{"formula": "Ag2NiPdF6", "sg": "P-1", "xc": "r2SCAN+U", "distance to the convex hull [meV per atom]": 30, "calculated density [g/cm^3]": 6.13}
{"formula": "NP-LaPtSn", "xc": "r2SCAN", "theoretical E_gap [eV]": 0.0}
{"formula": "rhombohedral Ca3 In1 Rh8", "sg": "R3m", "xc": "r2SCAN", "C11 [GPa]": 225, "C12 [GPa]": 112, "C13 [GPa]": 104, "C33 [GPa]": 238, "C44 [GPa]": 45.2, "C14 [GPa]": -11.1}
{"formula": "Ba3ScMo2O9", "sg": "Cm", "xc": "r2SCAN+U", "mean Ba Bader volume [Å3]": 21.4, "mean Sc Bader volume [Å3]": 8.3, "mean Mo Bader volume [Å3]": 9.8, "mean O Bader volume [Å3]": 12.7}
{"formula": "tetragonal Ag3 Ca5", "sg": "I4/mcm", "xc": "r2SCAN", "Drude plasma frequency [eV]": 3.18, "square root of the mean-square Fermi velocity [×10⁵ m/s]": 4.25, "ρλ [×10⁻¹⁶ Ω m²]": 22.1, "minimum unscreened plasma frequency [eV]": 3.05, "maximum Drude plasma frequency [eV]": 3.25, "ρλ along the most favorable axis [×10⁻¹⁶ Ω m²]": 21.0}
{"formula": "C9H10NO12Tb", "sg": "P-1", "xc": "r2SCAN+rVV10", "C11 [GPa]": 94.4, "C12 [GPa]": 13.6, "C13 [GPa]": 21.4, "C22 [GPa]": 28.1, "C23 [GPa]": 26.0, "C33 [GPa]": 54.1}
{"formula": "tetragonal Au3 Ba2 Ga4 Mg1", "sg": "P-4m2", "xc": "r2SCAN", "Drude plasma frequency [eV]": 4.36, "square root of the mean-square Fermi velocity [×10⁵ m/s]": 5.49, "ρλ [×10⁻¹⁶ Ω m²]": 15.2, "minimum unscreened plasma frequency [eV]": 3.69, "maximum Drude plasma frequency [eV]": 4.66, "ρλ along the most favorable axis [×10⁻¹⁶ Ω m²]": 12.5}
{"formula": "orthorhombic In2 O3", "sg": "Pnma", "xc": "r2SCAN", "electron occupation of the 5s subshell per indium atom": 0.6, "centroid of the occupied In 5s PDOS (E_VBM = 0) [eV]": -4.66, "electron occupation of the 5p subshell per indium atom": 0.7, "centroid of the occupied In 5p PDOS (E_VBM = 0) [eV]": -2.95, "electron occupation of the 2p subshell per oxygen atom": 4.9, "centroid of the occupied O 2p PDOS (E_VBM = 0) [eV]": -1.88}
{"formula": "trigonal Os3 Pa1 Sc2", "sg": "P-3m1", "xc": "r2SCAN", "free-carrier plasma energy without interband screening [eV]": 5.06, "lowest of the three principal unscreened plasma energies [eV]": 4.91, "position of the lowest plasmon resonance [eV]": 13.48, "absorptance averaged over the solar spectrum in the opaque limit [%]": 44, "luminous transmittance of a 10 nm thick film [%]": 17, "spectral width of the indefinite-permittivity range [eV]": 0.00}
{"formula": "tetragonal Sn2 Ta1 Ti5", "sg": "I4/mmm", "xc": "r2SCAN", "D(E_F) [per eV per atom]": 0.73}
{"formula": "monoclinic As4 Ca3 Cu3 O16", "sg": "C2", "xc": "r2SCAN+U", "enthalpy of formation [eV per atom]": -1.9}
{"formula": "tetragonal Mg2 Zn1", "sg": "I4/mcm", "xc": "r2SCAN", "avg. Bader charge (Mg) [e]": 1.14, "avg. Bader charge (Zn) [e]": -2.28}
{"formula": "rhombohedral Hf3 N8 Sc3 Ta1", "sg": "R-3m", "xc": "r2SCAN", "electron occupation of the 3d subshell per scandium atom": 1.5, "normalized first moment of the occupied Sc 3d projected density of states about E_F [eV]": -4.03, "electron occupation of the 5d subshell per hafnium atom": 2.1, "normalized first moment of the occupied Hf 5d projected density of states about E_F [eV]": -4.76, "electron occupation of the 5d subshell per tantalum atom": 2.7, "normalized first moment of the occupied Ta 5d projected density of states about E_F [eV]": -5.40}
{"formula": "tetragonal Au1 Bi4 Pd5", "sg": "I4", "xc": "r2SCAN", "Im ε_inter at ħω = 0.5 eV": 114, "Im ε_inter at ħω = 0.75 eV": 66, "Im ε_inter at ħω = 1 eV": 54, "Im ε_inter at ħω = 1.25 eV": 50, "Im ε_inter at ħω = 1.5 eV": 41, "Im ε_inter at ħω = 2 eV": 26}
{"formula": "tetragonal Cu4 Ni1 Y5", "sg": "P4/mmm", "xc": "r2SCAN", "absorption cross section per unit volume of a small sphere in water from 400 to 700 nm [μm²/μm³]": 29, "absorption cross section per unit volume of a small sphere in water from 700 to 1350 nm [μm²/μm³]": 7.0}
{"formula": "tetragonal Be1 Hg1 Te2", "sg": "I-42d", "xc": "r2SCAN+rVV10", "density-of-states mass of conduction electrons [m₀]": 1.0, "conduction-band effective DOS at room temperature [cm^-3]": 2.7e+19, "energy difference between the first and second conduction bands [eV]": 0.00, "hole mass [m₀]": 0.50, "hole density-of-states effective mass [m₀]": 0.72, "N_V (300 K) [cm^-3]": 1.5e+19}